Relaxed structures from a DFT study of these cases:
- a 2-atom Ni cluster on monolayer 1T-PtSe2
- a single Ni adatom on monolayer 1T-PtSe2
- a 3-atom Ni cluster on monolayer 1T-PtSe2
- a 4-atom Ni cluster on monolayer 1T-PtSe2
- a 5-atom Ni cluster on monolayer 1T-PtSe2
- a 6-atom Ni cluster on monolayer 1T-PtSe2

They can include metastable forms and reference structures, such as a clean host or a free molecule. Learned potentials proposed many of the starting structures, and made any amorphous part.

A slab (Ni3Pt16Se32), relaxed in r2SCAN+rVV10:
51
Lattice="14.7368 0 0 7.3684 12.7624 0 0 0 21.2" pbc="T T F"
Se 16.581 5.319 1.835
Se 3.768 2.087 1.966
Se 7.398 2.11 1.967
Se 11.02 2.109 1.965
Se 14.654 2.085 1.963
Se 5.601 5.267 1.969
Se 9.21 5.342 2.042
Se 12.817 5.267 1.963
Se 14.744 8.601 1.966
Se 18.415 8.598 1.969
Se 12.874 11.687 2.043
Se 16.579 11.733 1.967
Se 20.284 11.686 2.042
Se 7.361 8.504 2.073
Se 11.06 8.503 2.073
Se 9.21 11.708 2.073
Pt 1.841 3.184 3.158
Pt 3.689 6.384 3.168
Pt 14.731 6.384 3.159
Pt 7.374 0.003 3.318
Pt 11.047 0.003 3.317
Pt 5.589 3.154 3.329
Pt 9.21 3.184 3.317
Pt 12.831 3.154 3.324
Pt 16.579 9.645 3.329
Pt 3.695 0.011 3.377
Pt 14.725 0.011 3.377
Pt 7.365 6.366 3.378
Pt 11.056 6.365 3.377
Pt 9.211 9.572 3.391
Pt 12.91 9.576 3.377
Pt 20.249 9.577 3.378
Se 9.21 1.064 4.642
Se 3.69 4.249 4.606
Se 14.727 4.248 4.597
Se 16.577 7.452 4.606
Se 5.557 1.055 4.681
Se 12.863 1.057 4.679
Se 1.841 1.172 4.665
Se 7.391 4.232 4.681
Se 11.031 4.23 4.679
Se 5.437 7.393 4.667
Se 9.211 7.439 4.714
Se 12.988 7.39 4.665
Se 7.364 10.639 4.714
Se 11.058 10.639 4.714
Se 14.745 10.666 4.681
Se 18.413 10.666 4.682
Ni 16.573 3.863 5.773
Ni 15.317 6.039 5.774
Ni 17.819 6.033 5.783

A slab (Ni3Pt16Se32), relaxed in r2SCAN+rVV10:
51
Lattice="14.7368 0 0 7.3684 12.7624 0 0 0 21.2" pbc="T T F"
Se 14.736 8.439 1.804
Se 7.369 2.194 1.946
Se 12.882 11.795 1.905
Se 16.592 11.795 1.907
Se 3.665 2.114 2.038
Se 11.071 2.114 2.038
Se 5.556 5.308 1.979
Se 9.181 5.308 1.98
Se 12.834 5.296 2.011
Se 16.639 5.295 2.011
Se 10.939 8.446 1.954
Se 18.535 8.447 1.954
Se 14.737 2.111 2.075
Se 7.369 8.543 2.084
Se 9.218 11.682 2.097
Se 20.255 11.682 2.097
Pt 12.887 9.565 3.069
Pt 16.587 9.564 3.07
Pt 7.368 0.065 3.262
Pt 5.531 3.199 3.315
Pt 9.206 3.199 3.317
Pt 3.747 6.356 3.34
Pt 7.369 6.377 3.336
Pt 10.99 6.356 3.341
Pt 14.737 6.376 3.267
Pt 3.713 0.002 3.371
Pt 11.024 0.002 3.371
Pt 1.85 3.188 3.377
Pt 12.886 3.188 3.376
Pt 5.517 9.551 3.413
Pt 9.22 9.55 3.413
Pt 7.368 12.751 3.413
Se 14.736 10.665 4.507
Se 5.558 1.084 4.65
Se 7.368 4.251 4.646
Se 12.874 7.536 4.616
Se 16.6 7.537 4.615
Se 1.861 1.057 4.718
Se 9.179 1.084 4.65
Se 12.876 1.057 4.719
Se 3.707 4.246 4.684
Se 11.031 4.246 4.685
Se 14.736 4.299 4.671
Se 5.546 7.414 4.705
Se 9.191 7.414 4.707
Se 11.201 10.582 4.686
Se 18.272 10.581 4.686
Se 7.368 10.627 4.753
Ni 13.215 9.519 5.687
Ni 16.253 9.522 5.688
Ni 14.738 7.571 5.801

A slab (Ni3Pt16Se32), relaxed in r2SCAN+rVV10:
51
Lattice="14.7368 0 0 7.3684 12.7624 0 0 0 21.2" pbc="T T F"
Se 12.677 5.048 1.739
Se 10.897 1.985 1.792
Se 12.846 11.863 1.814
Se 7.285 2.177 1.885
Se 9.226 5.353 1.938
Se 14.841 8.695 1.876
Se 16.573 11.703 1.905
Se 3.581 2.231 1.998
Se 5.454 5.384 2.025
Se 7.389 8.516 2.003
Se 11.156 8.465 1.993
Se 9.207 11.694 1.982
Se 20.29 11.679 2.01
Se 14.747 2.166 2.099
Se 18.415 8.51 2.101
Se 16.484 5.367 2.151
Pt 14.386 6.416 2.729
Pt 7.336 0.05 3.181
Pt 12.743 3.062 3.2
Pt 9.166 3.171 3.179
Pt 12.966 9.701 3.154
Pt 3.671 0.038 3.265
Pt 5.488 3.233 3.29
Pt 11.145 6.314 3.3
Pt 7.39 6.391 3.31
Pt 9.275 9.554 3.292
Pt 18.409 12.736 3.275
Pt 7.384 12.752 3.346
Pt 5.563 9.572 3.363
Pt 16.613 9.647 3.37
Pt 16.529 3.243 3.494
Pt 18.368 6.428 3.465
Ni 14.635 8.311 4.444
Se 9.172 1.071 4.535
Se 12.863 1.039 4.631
Se 5.526 1.087 4.568
Se 7.384 4.242 4.588
Ni 13.221 5.01 4.628
Se 9.298 7.418 4.613
Se 7.441 10.613 4.645
Se 11.136 10.649 4.562
Se 1.869 1.024 4.682
Se 11.004 4.147 4.655
Se 3.713 4.274 4.73
Se 5.59 7.444 4.692
Se 14.722 10.702 4.654
Se 18.474 10.682 4.696
Se 16.859 7.602 5.152
Se 12.899 7.176 5.28
Se 15.077 3.987 5.42
Ni 15.124 6.209 5.35

A slab (Ni3Pt16Se32), relaxed in r2SCAN+rVV10:
51
Lattice="14.7368 0 0 7.3684 12.7624 0 0 0 21.2" pbc="T T F"
Pt 14.736 6.311 1.595
Se 12.617 5.21 1.728
Se 16.856 5.211 1.729
Se 14.74 8.735 1.747
Se 3.681 2.118 2.009
Se 7.368 2.13 1.974
Se 11.057 2.118 2.01
Se 5.545 5.334 2.023
Se 9.192 5.333 2.023
Se 9.202 11.695 2.045
Se 12.881 11.699 2.001
Se 16.594 11.699 2.002
Se 20.272 11.695 2.046
Se 14.736 2.142 2.066
Se 7.368 8.518 2.059
Se 11.042 8.505 2.068
Se 18.431 8.505 2.069
Pt 7.369 0.004 3.316
Pt 5.533 3.189 3.328
Pt 9.203 3.188 3.328
Pt 0 -0.001 3.378
Pt 3.685 0 3.351
Pt 11.052 0 3.352
Pt 1.856 3.169 3.388
Pt 12.881 3.169 3.39
Pt 3.728 6.388 3.399
Pt 7.368 6.387 3.375
Pt 11.008 6.388 3.398
Pt 5.534 9.58 3.391
Pt 9.203 9.58 3.391
Pt 12.878 9.59 3.371
Pt 16.596 9.591 3.372
Ni 13.501 5.647 3.886
Ni 15.971 5.647 3.887
Ni 14.735 7.793 3.879
Se 5.539 1.067 4.649
Se 9.198 1.067 4.65
Se 1.853 1.036 4.708
Se 12.885 1.037 4.708
Se 3.713 4.238 4.7
Se 7.368 4.239 4.663
Se 11.022 4.238 4.701
Se 5.557 7.463 4.734
Se 9.18 7.463 4.733
Se 7.369 10.647 4.718
Se 11.038 10.658 4.712
Se 14.737 10.661 4.678
Se 18.436 10.658 4.713
Se 12.702 7.549 4.941
Se 16.769 7.549 4.942
Se 14.737 4.025 4.957

A slab (Ni3Pt16Se32, net moment 2 μB), relaxed in r2SCAN+rVV10:
51
Lattice="14.7368 0 0 7.3684 12.7624 0 0 0 21.2" pbc="T T F"
Se 7.388 2.16 1.909
Se 5.614 5.273 1.87
Se 9.227 5.309 1.944
Se 3.668 2.124 1.965
Se 11.082 2.106 2.019
Se 14.724 2.118 2.032
Se 16.532 5.336 2.015
Se 7.351 8.535 2.002
Se 11.051 8.51 2.03
Se 18.438 8.508 1.957
Se 9.189 11.699 2.014
Se 12.894 11.672 1.993
Se 16.591 11.72 1.971
Se 12.911 5.324 2.061
Se 14.702 8.482 2.055
Se 20.246 11.689 2.052
Pt 3.738 6.351 3.218
Pt 3.682 0.003 3.309
Pt 7.378 0.026 3.265
Pt 1.843 3.191 3.325
Pt 5.541 3.188 3.251
Pt 9.217 3.192 3.283
Pt 7.384 6.37 3.262
Pt 11.044 6.372 3.338
Pt 9.196 9.572 3.339
Pt 16.587 9.573 3.262
Pt 11.037 0 3.364
Pt 12.896 3.185 3.367
Pt 14.739 6.386 3.431
Pt 5.515 9.55 3.356
Pt 12.877 9.582 3.378
Pt 22.096 12.757 3.361
Se 5.54 1.078 4.599
Se 9.184 1.087 4.633
Se 3.72 4.261 4.586
Se 7.371 4.251 4.581
Se 5.542 7.388 4.601
Se 9.189 7.429 4.644
Se 1.857 1.068 4.651
Se 12.886 1.056 4.695
Se 11.03 4.249 4.66
Se 14.75 4.234 4.703
Se 16.726 7.445 4.716
Se 7.356 10.622 4.682
Se 18.353 10.607 4.71
Se 11.024 10.66 4.668
Se 14.691 10.727 4.706
Se 12.823 7.509 4.793
Ni 16.277 9.482 5.843
Ni 14.794 7.619 5.907
Ni 15.246 8.879 7.729

A slab (Ni3Pt16Se32), relaxed in PBEsol:
51
Lattice="14.8016 0 0 7.4008 12.8186 0 0 0 21.2933" pbc="T T F"
Se 14.802 8.465 1.815
Se 12.934 11.857 1.933
Se 16.669 11.857 1.933
Se 7.401 2.212 1.983
Se 5.579 5.335 2.029
Se 9.223 5.335 2.029
Se 10.972 8.479 1.997
Se 18.631 8.479 1.997
Se 3.681 2.124 2.088
Se 11.121 2.124 2.088
Se 14.802 2.117 2.133
Se 12.89 5.317 2.063
Se 16.714 5.317 2.063
Se 7.401 8.585 2.146
Se 9.259 11.728 2.159
Se 20.344 11.728 2.159
Pt 12.943 9.607 3.044
Pt 16.66 9.607 3.044
Pt 7.401 0.07 3.26
Pt 5.556 3.214 3.331
Pt 9.246 3.214 3.331
Pt 14.802 6.404 3.274
Pt 3.733 0 3.39
Pt 11.069 0 3.39
Pt 1.859 3.201 3.401
Pt 12.943 3.201 3.401
Pt 3.765 6.384 3.365
Pt 7.401 6.406 3.357
Pt 11.037 6.384 3.365
Pt 5.539 9.591 3.447
Pt 9.262 9.591 3.447
Pt 7.401 12.804 3.442
Se 14.801 10.704 4.448
Se 5.589 1.087 4.631
Se 9.213 1.087 4.631
Se 7.401 4.269 4.634
Se 12.929 7.59 4.577
Se 16.674 7.591 4.577
Se 1.873 1.06 4.712
Se 12.928 1.06 4.712
Se 3.726 4.263 4.676
Se 11.076 4.263 4.676
Se 14.802 4.325 4.658
Se 5.572 7.443 4.705
Se 9.23 7.443 4.705
Se 11.279 10.619 4.662
Se 18.324 10.619 4.661
Se 7.401 10.673 4.756
Ni 13.291 9.574 5.649
Ni 16.311 9.574 5.649
Ni 14.802 7.633 5.735

A slab (Ni3Pt16Se32), relaxed in rev-vdW-DF2:
51
Lattice="14.8747 0 0 7.4374 12.8819 0 0 0 21.3984" pbc="T T F"
Se 14.875 8.517 1.833
Se 13.003 11.906 1.934
Se 16.746 11.905 1.934
Se 7.438 2.217 1.969
Se 12.957 5.347 2.046
Se 16.793 5.347 2.046
Se 5.609 5.357 2.005
Se 9.266 5.357 2.005
Se 11.041 8.524 1.985
Se 18.709 8.524 1.986
Se 3.7 2.136 2.066
Se 11.174 2.136 2.066
Se 14.875 2.131 2.108
Se 7.437 8.621 2.113
Se 9.305 11.789 2.13
Se 20.444 11.789 2.13
Pt 13.008 9.654 3.097
Pt 16.741 9.654 3.097
Pt 7.437 0.07 3.29
Pt 5.583 3.229 3.344
Pt 9.292 3.229 3.344
Pt 14.875 6.437 3.303
Pt 3.748 0.003 3.402
Pt 11.126 0.003 3.402
Pt 1.867 3.217 3.411
Pt 13.007 3.217 3.41
Pt 3.784 6.413 3.374
Pt 7.437 6.436 3.363
Pt 11.09 6.413 3.374
Pt 5.57 9.638 3.447
Pt 9.305 9.638 3.447
Pt 7.437 12.869 3.446
Se 14.874 10.762 4.535
Se 12.994 7.614 4.649
Se 16.755 7.615 4.649
Se 5.611 1.095 4.681
Se 9.264 1.095 4.681
Se 3.743 4.285 4.718
Se 7.437 4.291 4.677
Se 11.132 4.284 4.718
Se 14.874 4.337 4.706
Se 5.601 7.481 4.74
Se 9.274 7.481 4.74
Se 11.31 10.679 4.716
Se 18.439 10.679 4.715
Se 1.879 1.066 4.752
Se 12.996 1.066 4.752
Se 7.437 10.726 4.787
Ni 13.342 9.615 5.747
Ni 16.405 9.616 5.747
Ni 14.874 7.649 5.851

A slab (Ni3Pt16Se32, net moment 2 μB), relaxed in PBEsol:
51
Lattice="14.8016 0 0 7.4008 12.8186 0 0 0 21.2933" pbc="T T F"
Se 5.637 5.295 1.946
Se 3.685 2.133 2.03
Se 7.414 2.192 1.962
Se 9.256 5.333 2.003
Se 14.742 8.508 2.04
Se 18.555 8.529 1.976
Se 12.947 11.733 2.036
Se 16.666 11.813 1.971
Se 11.127 2.123 2.065
Se 14.79 2.128 2.087
Se 12.953 5.339 2.095
Se 16.616 5.352 2.061
Se 11.093 8.544 2.081
Se 7.392 8.571 2.065
Se 9.229 11.746 2.075
Se 20.332 11.733 2.107
Pt 16.651 9.624 3.182
Pt 3.698 0.001 3.336
Pt 7.412 0.033 3.276
Pt 5.564 3.201 3.29
Pt 9.256 3.21 3.309
Pt 3.758 6.376 3.254
Pt 7.417 6.4 3.3
Pt 11.078 0.003 3.375
Pt 1.849 3.205 3.354
Pt 12.949 3.199 3.387
Pt 11.091 6.398 3.362
Pt 14.79 6.413 3.418
Pt 5.536 9.588 3.384
Pt 9.241 9.612 3.373
Pt 12.94 9.618 3.38
Pt 22.19 12.812 3.385
Se 1.861 1.069 4.649
Se 5.567 1.076 4.596
Se 9.22 1.092 4.617
Se 3.732 4.276 4.594
Se 7.405 4.269 4.591
Se 5.564 7.421 4.608
Se 9.236 7.461 4.647
Se 16.775 7.525 4.639
Se 14.832 10.721 4.617
Se 12.935 1.058 4.685
Se 11.08 4.267 4.653
Se 14.81 4.266 4.687
Se 18.402 10.64 4.677
Se 7.386 10.671 4.68
Se 11.088 10.703 4.662
Se 12.913 7.545 4.763
Ni 14.886 7.634 5.838
Ni 16.426 9.524 5.763
Ni 15.209 8.973 7.57

A slab (Ni3Pt16Se32, net moment 2 μB), relaxed in rev-vdW-DF2:
51
Lattice="14.8747 0 0 7.4374 12.8819 0 0 0 21.3984" pbc="T T F"
Se 7.451 2.195 1.946
Se 5.673 5.314 1.916
Se 3.704 2.143 2.009
Se 11.182 2.133 2.045
Se 9.306 5.36 1.983
Se 16.697 5.381 2.046
Se 7.427 8.61 2.041
Se 18.622 8.578 1.981
Se 13.012 11.792 2.021
Se 16.747 11.852 1.976
Se 14.864 2.138 2.067
Se 13.02 5.367 2.08
Se 11.152 8.586 2.062
Se 14.831 8.557 2.05
Se 9.277 11.806 2.052
Se 20.434 11.796 2.083
Pt 3.716 0.002 3.35
Pt 7.448 0.033 3.296
Pt 5.591 3.217 3.302
Pt 9.302 3.226 3.32
Pt 3.774 6.406 3.266
Pt 7.453 6.43 3.309
Pt 16.732 9.671 3.253
Pt 11.137 0.003 3.388
Pt 1.859 3.221 3.365
Pt 13.014 3.215 3.398
Pt 11.145 6.429 3.374
Pt 14.867 6.445 3.44
Pt 5.565 9.639 3.39
Pt 9.286 9.66 3.379
Pt 13.002 9.668 3.398
Pt 22.302 12.874 3.396
Se 5.592 1.084 4.644
Se 3.752 4.297 4.635
Se 7.442 4.29 4.632
Se 5.591 7.46 4.645
Se 1.87 1.076 4.693
Se 9.269 1.098 4.664
Se 13.002 1.064 4.727
Se 11.135 4.288 4.697
Se 14.884 4.282 4.733
Se 9.279 7.499 4.688
Se 16.851 7.54 4.717
Se 7.424 10.721 4.72
Se 18.515 10.704 4.733
Se 11.138 10.755 4.706
Se 14.875 10.793 4.692
Se 12.965 7.582 4.813
Ni 16.439 9.56 5.875
Ni 14.936 7.634 5.952
Ni 15.362 8.908 7.749

A slab (Ni4Pt16Se32), relaxed in r2SCAN+rVV10:
52
Lattice="14.7368 0 0 7.3684 12.7624 0 0 0 21.2" pbc="T T F"
Se 12.897 5.247 1.843
Se 10.992 8.545 1.842
Se 14.799 8.544 1.842
Se 9.057 5.229 1.916
Se 16.733 5.226 1.917
Se 12.892 11.879 1.916
Se 3.679 2.124 2.017
Se 7.374 2.125 2.018
Se 5.527 5.324 2.018
Se 11.043 2.127 2.071
Se 14.747 2.125 2.072
Se 7.364 8.499 2.071
Se 18.426 8.499 2.072
Se 9.214 11.709 2.072
Se 16.573 11.708 2.072
Se 20.262 11.699 2.09
Pt 11.014 6.359 3.064
Pt 14.78 6.357 3.065
Pt 12.895 9.62 3.064
Pt 5.526 3.19 3.332
Pt 0.005 0.003 3.406
Pt 3.698 0.032 3.363
Pt 7.351 0.031 3.361
Pt 11.046 0.004 3.404
Pt 1.876 3.187 3.363
Pt 9.177 3.19 3.362
Pt 12.895 3.221 3.357
Pt 3.702 6.351 3.361
Pt 7.351 6.352 3.363
Pt 5.526 9.564 3.403
Pt 9.237 9.557 3.357
Pt 16.552 9.557 3.359
Se 12.896 7.445 4.522
Se 11.046 4.363 4.646
Se 14.745 4.36 4.648
Se 9.302 7.384 4.646
Se 16.491 7.383 4.648
Se 11.149 10.589 4.647
Se 14.639 10.59 4.648
Se 1.852 1.069 4.726
Se 5.525 1.09 4.688
Se 9.198 1.07 4.723
Se 12.894 1.093 4.719
Se 3.707 4.24 4.689
Se 7.345 4.24 4.687
Se 5.526 7.431 4.723
Se 7.393 10.619 4.718
Se 18.396 10.62 4.717
Ni 11.213 6.474 5.667
Ni 14.579 6.47 5.667
Ni 12.893 9.391 5.667
Ni 12.897 7.446 6.904

A slab (Ni4Pt16Se32), relaxed in r2SCAN+rVV10:
52
Lattice="14.7368 0 0 7.3684 12.7624 0 0 0 21.2" pbc="T T F"
Se 14.628 2.187 1.745
Se 9.207 11.575 1.746
Se 3.783 2.184 1.778
Se 20.079 11.593 1.888
Se 16.586 5.52 1.953
Se 18.424 8.527 2.045
Se 13.074 11.604 1.953
Se 16.597 11.692 2.045
Se 7.404 2.091 2.087
Se 11.042 2.122 2.077
Se 9.209 5.317 2.12
Se 12.904 5.34 2.1
Se 5.513 5.366 2.087
Se 7.359 8.501 2.077
Se 11.077 8.506 2.1
Se 14.718 8.497 2.1
Pt 16.57 3.236 2.992
Pt 11.088 12.733 2.992
Pt 22.047 12.729 2.951
Pt 5.511 3.182 3.339
Pt 12.925 3.171 3.342
Pt 9.208 9.608 3.342
Pt 9.217 3.18 3.43
Pt 7.362 6.392 3.431
Pt 11.061 6.386 3.433
Pt 14.757 6.398 3.421
Pt 18.409 6.448 3.399
Pt 12.92 9.581 3.421
Pt 16.582 9.574 3.377
Pt 20.236 9.581 3.372
Pt 14.788 12.718 3.399
Pt 18.416 12.735 3.372
Se 1.805 1.042 4.215
Se 13.044 1.001 4.609
Se 14.85 4.133 4.646
Se 7.389 10.795 4.609
Se 11.004 10.794 4.646
Se 5.379 0.949 4.656
Se 3.511 4.183 4.656
Se 7.327 4.229 4.727
Se 11.095 4.231 4.737
Se 9.212 7.493 4.737
Se 16.581 7.478 4.743
Se 14.767 10.62 4.744
Se 18.415 10.632 4.71
Se 9.234 1.051 4.754
Se 12.896 7.446 4.774
Se 5.527 7.471 4.754
Ni 0.32 0.181 5.59
Ni 3.315 0.252 5.636
Ni 1.877 2.745 5.636
Ni 4.322 2.495 5.804

A slab (Ni4Pt16Se32, net moment 2 μB), relaxed in r2SCAN+rVV10:
52
Lattice="14.7368 0 0 7.3684 12.7624 0 0 0 21.2" pbc="T T F"
Se 7.37 2.182 1.867
Se 5.574 5.292 1.868
Se 9.164 5.291 1.869
Se 3.655 2.11 1.984
Se 11.082 2.11 1.983
Se 14.738 2.125 2.034
Se 12.911 5.324 2.014
Se 16.564 5.324 2.016
Se 7.369 8.543 1.984
Se 11.065 8.519 2.014
Se 18.407 8.518 2.016
Se 9.21 11.7 2.035
Se 12.893 11.683 2.014
Se 16.581 11.681 2.015
Se 20.265 11.7 2.034
Se 14.737 8.508 2.11
Pt 5.535 3.196 3.233
Pt 9.203 3.195 3.236
Pt 7.368 6.372 3.237
Pt 3.689 0.006 3.344
Pt 11.049 0.005 3.343
Pt 7.369 0.053 3.257
Pt 1.85 3.191 3.344
Pt 12.888 3.191 3.343
Pt 3.729 6.355 3.259
Pt 11.006 6.354 3.256
Pt 5.529 9.566 3.344
Pt 9.208 9.566 3.344
Pt 0 0 3.361
Pt 14.737 6.368 3.394
Pt 12.883 9.579 3.392
Pt 16.59 9.578 3.395
Se 5.548 1.105 4.605
Se 9.189 1.103 4.605
Se 3.731 4.252 4.606
Se 7.369 4.254 4.55
Se 11.008 4.252 4.606
Se 5.55 7.406 4.607
Se 9.186 7.407 4.607
Se 1.852 1.069 4.676
Se 12.885 1.069 4.675
Se 14.737 4.243 4.704
Se 7.369 10.624 4.676
Se 11.045 10.64 4.705
Se 18.43 10.641 4.704
Se 12.767 7.372 4.787
Se 16.698 7.373 4.792
Se 14.733 10.777 4.789
Ni 14.727 7.13 5.986
Ni 13.531 9.198 5.984
Ni 15.921 9.196 5.981
Ni 14.73 8.512 7.79

A slab (Ni4Pt16Se32, net moment 2 μB), relaxed in r2SCAN+rVV10:
52
Lattice="14.7368 0 0 7.3684 12.7624 0 0 0 21.2" pbc="T T F"
Se 8.952 11.574 1.576
Se 7.161 8.326 1.704
Se 11.133 8.517 1.844
Se 20.139 11.635 1.787
Se 9.21 5.268 1.92
Se 12.918 5.278 1.943
Se 18.359 8.427 1.879
Se 14.788 8.456 1.877
Se 11.078 2.129 1.973
Se 5.478 5.141 2.025
Se 16.578 5.2 2.004
Se 13.003 11.736 2.038
Se 16.541 11.713 1.969
Se 7.35 2.105 2.127
Se 14.825 2.112 2.08
Se 3.649 2.04 2.236
Pt 9.094 9.48 2.907
Pt 10.808 12.435 2.875
Pt 20.208 9.512 3.126
Pt 7.323 12.64 3.116
Pt 7.344 6.338 3.212
Pt 11.065 6.385 3.201
Pt 16.574 9.546 3.24
Pt 12.944 9.563 3.248
Pt 9.248 3.194 3.331
Pt 12.92 3.175 3.313
Pt 3.671 6.335 3.282
Pt 14.73 6.373 3.267
Pt 18.453 12.744 3.251
Pt 7.473 0.013 3.462
Pt 5.543 3.132 3.527
Pt 16.559 3.187 3.532
Ni 10.809 10.393 4.258
Se 9.208 7.513 4.435
Se 7.432 10.549 4.446
Se 5.529 7.446 4.531
Se 18.446 10.599 4.545
Se 12.966 0.986 4.572
Se 11.082 4.299 4.596
Se 16.576 7.441 4.582
Se 12.869 7.462 4.56
Ni 12.666 11.855 4.601
Se 9.373 1.084 4.693
Se 7.445 4.314 4.681
Se 14.666 4.329 4.684
Se 14.777 10.583 4.725
Se 3.694 4.32 4.77
Ni 9.162 12.211 4.835
Ni 3.76 0.842 5.171
Se 6.004 1.271 5.213
Se 1.682 1.621 5.503
Se 11.027 11.53 6.221

A slab (Ni4Pt16Se32), relaxed in PBEsol:
52
Lattice="14.8016 0 0 7.4008 12.8186 0 0 0 21.2933" pbc="T T F"
Se 14.672 2.207 1.746
Se 9.247 11.603 1.746
Se 3.819 2.205 1.779
Se 20.147 11.632 1.931
Se 16.662 5.569 1.997
Se 13.154 11.645 1.997
Se 11.084 2.124 2.135
Se 7.382 8.537 2.136
Se 18.505 8.565 2.113
Se 16.67 11.744 2.113
Se 7.435 2.096 2.154
Se 9.25 5.341 2.184
Se 5.533 5.391 2.154
Se 12.964 5.368 2.158
Se 11.131 8.544 2.158
Se 14.783 8.535 2.167
Pt 16.641 3.257 2.944
Pt 11.141 12.783 2.944
Pt 22.137 12.781 2.904
Pt 5.531 3.193 3.358
Pt 12.983 3.182 3.354
Pt 18.488 6.478 3.438
Pt 16.656 9.616 3.411
Pt 20.326 9.626 3.407
Pt 9.247 9.653 3.354
Pt 14.854 12.772 3.438
Pt 18.499 12.789 3.407
Pt 9.258 3.194 3.463
Pt 7.395 6.42 3.464
Pt 11.112 6.415 3.463
Pt 14.824 6.426 3.454
Pt 12.977 9.625 3.454
Se 1.816 1.049 4.11
Se 5.373 0.939 4.615
Se 13.134 0.998 4.572
Se 14.938 4.126 4.606
Se 3.5 4.184 4.615
Se 7.431 10.875 4.572
Se 11.042 10.874 4.606
Se 7.353 4.245 4.726
Se 11.151 4.247 4.732
Se 9.254 7.533 4.732
Se 18.497 10.679 4.719
Se 9.277 1.057 4.761
Se 5.554 7.506 4.761
Se 12.953 7.479 4.778
Se 16.651 7.512 4.753
Se 14.831 10.664 4.753
Ni 0.35 0.201 5.523
Ni 3.297 0.254 5.572
Ni 1.869 2.728 5.572
Ni 4.309 2.488 5.746

A slab (Ni4Pt16Se32), relaxed in rev-vdW-DF2:
52
Lattice="14.8747 0 0 7.4374 12.8819 0 0 0 21.3984" pbc="T T F"
Se 3.822 2.207 1.807
Se 14.761 2.206 1.774
Se 9.291 11.681 1.774
Se 20.26 11.697 1.912
Se 16.75 5.574 1.983
Se 13.202 11.719 1.983
Se 7.469 2.108 2.127
Se 11.144 2.138 2.109
Se 5.56 5.415 2.127
Se 13.026 5.389 2.133
Se 7.423 8.583 2.109
Se 11.18 8.586 2.133
Se 14.857 8.578 2.124
Se 18.595 8.608 2.068
Se 16.753 11.8 2.068
Se 9.303 5.37 2.151
Pt 16.724 3.268 3.013
Pt 11.192 12.85 3.013
Pt 22.244 12.843 2.971
Pt 5.562 3.211 3.378
Pt 13.044 3.2 3.376
Pt 14.898 6.46 3.449
Pt 18.582 6.515 3.439
Pt 9.293 9.696 3.376
Pt 13.044 9.672 3.45
Pt 16.738 9.663 3.401
Pt 20.421 9.67 3.405
Pt 14.933 12.835 3.439
Pt 18.585 12.85 3.405
Pt 9.304 3.213 3.462
Pt 11.168 6.448 3.471
Pt 7.434 6.451 3.461
Se 1.819 1.05 4.235
Se 13.164 1.007 4.637
Se 7.455 10.897 4.638
Se 5.424 0.954 4.686
Se 3.539 4.22 4.686
Se 14.992 4.173 4.672
Se 18.583 10.729 4.747
Se 11.109 10.897 4.672
Se 9.325 1.065 4.791
Se 7.397 4.271 4.763
Se 11.198 4.271 4.773
Se 5.586 7.543 4.79
Se 13.025 7.52 4.808
Se 9.298 7.562 4.773
Se 16.732 7.553 4.78
Se 14.907 10.714 4.78
Ni 0.318 0.181 5.632
Ni 3.342 0.25 5.68
Ni 1.889 2.77 5.68
Ni 4.358 2.516 5.851

A slab (Ni4Pt16Se32, net moment 2 μB), relaxed in PBEsol:
52
Lattice="14.8016 0 0 7.4008 12.8186 0 0 0 21.2933" pbc="T T F"
Se 7.4 2.204 1.941
Se 5.609 5.306 1.942
Se 9.193 5.308 1.941
Se 12.935 5.325 2.036
Se 16.669 5.325 2.036
Se 11.079 8.539 2.036
Se 14.802 8.546 2.047
Se 18.524 8.539 2.036
Se 12.946 11.773 2.035
Se 16.657 11.773 2.036
Se 3.674 2.121 2.055
Se 11.129 2.121 2.055
Se 14.801 2.139 2.103
Se 7.401 8.577 2.055
Se 9.253 11.749 2.103
Se 20.35 11.749 2.103
Pt 7.401 0.065 3.282
Pt 5.557 3.209 3.286
Pt 9.244 3.209 3.283
Pt 3.757 6.377 3.283
Pt 7.401 6.401 3.283
Pt 11.045 6.377 3.283
Pt 14.802 6.4 3.323
Pt 12.943 9.619 3.322
Pt 16.66 9.619 3.324
Pt 0 0 3.396
Pt 3.709 0.004 3.378
Pt 11.093 0.004 3.378
Pt 1.858 3.21 3.378
Pt 12.943 3.21 3.379
Pt 5.55 9.605 3.378
Pt 9.252 9.604 3.379
Se 5.574 1.103 4.616
Se 9.228 1.104 4.615
Se 3.742 4.276 4.616
Se 7.402 4.273 4.575
Se 11.058 4.275 4.616
Se 5.57 7.44 4.615
Se 9.231 7.439 4.616
Se 1.86 1.074 4.681
Se 12.942 1.074 4.681
Se 14.802 4.312 4.682
Se 12.875 7.434 4.691
Se 16.728 7.434 4.691
Se 7.401 10.671 4.681
Se 11.136 10.662 4.682
Se 18.468 10.663 4.682
Se 14.801 10.771 4.691
Ni 14.801 7.138 5.877
Ni 16.019 9.25 5.878
Ni 13.579 9.252 5.876
Ni 14.798 8.547 7.67
